triclinic Mg2Zn2S3Se (space group P1) (P1 order with 50% unlike pairs) was studied in r²SCAN, where its total energy with respect to the Cm configuration with 58% unlike-atom pairs equals 13.86 meV per atom.